Computed values

hybrid DFT (HSE06) gives V_O + S near the interface of a-HfO$_{2}$ on a-In$_{2}$O$_{3}$ (2.0 Å into the amorphous HfO2 from interface 1) (remark: one site in one model; a metastable level; this method missed its lab check) an ε(+1/0) − E$_{VBM}$, a-In$_{2}$O$_{3}$ of 1.75 eV.